First-principles data

Compound; Space group; System; measured; Theory; Remark; Result
CuReO4; I41cd, No. 110; -; -; PBE0; -; "computed minimum direct band gap 3.751 eV; arithmetic mean of the Voigt and Reuss shear moduli 10.51 GPa; polycrystalline Young's modulus (Hill) 28.62 GPa; single-crystal elastic constant C11 48.74 GPa; single-crystal elastic constant C12 18.17 GPa; single-crystal elastic constant C13 32.84 GPa"
CaMgS2; Pmmn; -; -; r²SCAN; -; "transverse acoustic velocity v_T in polycrystalline form 2.709 km/s; θ_D^el 326.5 K"
Ge4SeTe3; Pm, No. 6; [100] axis strained uniaxially by -0.8%; -; LDA; doubtful: the gap is so narrow that the bands may be inverted; effective mass of electrons 0.11 m₀
Zr3Pd4P4; I-42m, No. 121; -; -; PET-MAD-S 1.6 (machine-learned potential); -; ΔH_f -0.93 eV/atom
Fe2RhCo2NiGa2; P-4m2, No. 115; -; -; r²SCAN; without LO-TO splitting; top zone-centre optical mode 282 cm⁻¹
Co3Pt5; P4/mmm, No. 123; -; -; LDA; doubtful; "magnetocrystalline anisotropy energy E_MCA (positive favors an easy axis) 0.032 meV per atom; E_MCA/V (easy axis positive) 0.388 MJ/m³"
Hf3ZrN4O2; Amm2, No. 38; -; -; N12-SX; -; computed E_gap 3.02 eV
C49 ZrSi2; -; -; Young's modulus 234.8 GPa (ceramic, 293 K, hot pressed, grain size 20-30 um), Poisson's ratio 0.22; HSE06; -; "density of electronic states g(E) within roughly 0.2 eV on either side of the Fermi level 0.223 states/eV per atom; arithmetic mean of the Voigt and Reuss shear moduli 108.4 GPa; polycrystalline Young's modulus (Hill) 257.1 GPa; ν (Hill average) 0.186; polycrystalline longitudinal sound velocity 7.549 km/s; transverse acoustic velocity v_T in polycrystalline form 4.688 km/s"
TiV6Mn2; C2/m, No. 12; -; -; r²SCAN; -; compression modulus 204 GPa
Ti2GeN; R-3m; -; -; RPA@r2SCAN; -; ΔH_f -1.11 eV/atom
KYIn2Cl6; R3, No. 146; R3 ordered phase, 40% dissimilar pairs; -; HSE06; doubtful: it relaxed to a cell whose proportions differ from the given one's by over 8%; computed E_gap 4.43 eV
Rb2LiAsF6; Fm-3m; -3.6% uniaxial strain along [001]; -; HSE06; doubtful; effective mass of electrons 1.38 m₀